Computed values

Crystal; Space group; Case; Method; Remark; Result
amorphous SiO₂ surface bearing 4.1 OH groups per nm²; -; "reaction O-H* + Ru(chd)(CO)3 → O-Ru(CO)3(chd·H)* (Ru(chd)(CO)3 = tricarbonyl(1,3-cyclohexadiene)ruthenium) at a full inhibitor layer of trimethoxy(propyl)silane (bound by Si(nPr)(OMe)3 + H* → SiC5H13O2* + CH4O; 2.8 per nm²), 1.45 nm² cell, gas at 10 Pa"; transition-state theory on optB88-vdW//r2SCAN+rVV10; "not checked against measurements; from a constrained structure, not a true saddle; one patch of a glass that a learned potential made; the final products' energy is unknown; the slab has a lower form; with estimated vibrations"; "log₁₀ of the net reaction rate per surface site (s⁻¹) at 150 °C, side reactions ignored -63.1; log₁₀ of the net reaction rate per surface site (s⁻¹) at 250 °C, side reactions ignored -51.4; log₁₀ of the net reaction rate per surface site (s⁻¹) at 350 °C, side reactions ignored -43.4"
a-In-Zn-O (cation ratio In:Zn = 5:1); -; O atom (bonded to 3 In at 2.09 to 2.16 Å), defect-free, quenched sample 2; LAK on r2SCAN geometries; "such values missed their lab check; a learned potential made the glass"; C_Q(¹⁷O) -1.73 MHz
one adsorbed Pt atom at an A-type step (square, {100}-like step face) on Pt(111); -; -; transition-state theory on RPBE with PBEsol's prefactor; the same calculation in r2SCAN+rVV10 missed its lab check on barriers; "jump rate per path over the step edge to the lower terrace at 25 °C 1.8e+06 s⁻¹; jump rate per path over the step edge to the lower terrace at 100 °C 2.9e+07 s⁻¹; jump rate per path over the step edge to the lower terrace at 250 °C 6.8e+08 s⁻¹; jump rate per path over the step edge to the lower terrace at 400 °C 3.9e+09 s⁻¹"
gas-phase dissociative electron attachment e⁻ + InMe3(OMe2) → InMe2(OMe2) + CH3⁻; -; -; r2SCAN-D4//ωB97X-D3(BJ); not checked against measurements; thermodynamic energy threshold E_thr at 0 K 2.65 eV
dissociative electron attachment to gas-phase GeH₂(NH₂)₂ producing GeH₂(NH₂)⁻ and NH₂; -; -; PBE0-D3(BJ)//ωB97X-D3(BJ); not checked against measurements; thermodynamic energy threshold E_thr at 0 K 2.15 eV
Zr₃Pd₄; R3̄, no. 148; r2SCAN structure; HSE06 + Boltzmann transport with a constant mean free path; the same calculation in r2SCAN missed its lab check; "apparent carrier concentration from the magnitude of the mean Hall coefficient at 295 K 1.48 ×10²² cm⁻³; 295 K Hall mobility per nm of MFP 1.95 cm²/Vs"
gas-phase dissociative ionization e⁻ + Sb(OEt) → Sb⁺ + OEt + 2 e⁻; -; -; ωB97M-V//ωB97X-D3(BJ); "not checked against measurements; an atom's spin-orbit lowering may be too small; a structure keeps a stray imaginary mode"; thermodynamic energy threshold E_thr at 0 K 11.03 eV
perovskite (CaTiO₃)_8 containing 1 substitutional Zr at Ti positions; -; stress-free, space group P1; r2SCAN+rVV10; not checked against measurements; "proportion of the valence band edge derived from oxygen states 0.95; CBM Ti fraction 0.95"
clean W(110); -; one impact of a neutral 15 eV Ar atom, incident along the normal, aimed at a point 0.1 Å from the highest W atom, on a line that passes 0.10 Å from W at the top and 1.48 Å from W 2.1 Å below the top, slab at 0 K; r2SCAN molecular dynamics; one trajectory, not a mean; "maximum depth reached by the incident Ar (zero at the highest slab atom, positive into the slab) -1.59 Å; smallest projectile–W internuclear distance during the collision 1.65 Å; max. recoil energy (target W atoms) 6.08 eV"
monoclinic HfO2; P21/c; Al on Hf's site, charge 0, spin 1/2, about C1 symmetry, nucleus: Hf with 7 O at 2.03 to 2.29 Å, 2.29 Å from the atom with the most spin; PBEsol on HSE06 geometries; "a lower, rearranged state exists; the isotropic part lacks core polarization"; "¹⁷⁷Hf Fermi contact hyperfine interaction -12.3 MHz; dipolar ¹⁷⁷Hf hyperfine coupling constant T (A∥ = a_iso + 2T) -0.51 MHz"
reaction cyclo[C(CH2CH3)(O)CHCHCHCHCH]* → PhEt* + O* on Mo(110); -; PhEt: ethylbenzene; rev-vdW-DF2; not checked against measurements; energy change of the surface reaction, each species adsorbed on its own -1.81 eV
N₂H₄ adsorbed on TiN(111) with a full monolayer of O at the next N lattice sites and 1/3 ML H bonded to the O; -; coverage 1.08 per nm², intact; r2SCAN+rVV10; "an idealized termination; at best metastable, as a reacted form is lower in r2SCAN+rVV10"; "net atoms-in-molecules (Bader) charge on the adsorbate 0.11 e; ΔWF on adsorption -0.39 eV"